Calculated properties

transition-state theory on HSE06-D3(BJ)//r2SCAN+rVV10 gives the reaction O-H* + HfCp(NMe2)3 → O-Hf(C5H5)(NMe2)2* + HNMe2 (HfCp(NMe2)3 = (cyclopentadienyl)tris(dimethylamido)hafnium) at a full inhibitor layer of butyltrihydroxysilane (bound by Si(nBu)(OH)3 + H* → SiC4H11O2* + H2O; 2.8 per nm²), less one molecule per cell, on a-SiO$_2$ with an OH site density of 4.1 sites/nm² (in-plane cell area 1.45 nm², pressure of the gas 10 Pa) (remark: not checked against measurements; one patch of a glass that a learned potential made; the slab has a lower form; with estimated vibrations) a lg(k/s⁻¹) for the reaction starting from the adsorbed state, 250 °C of 11.4.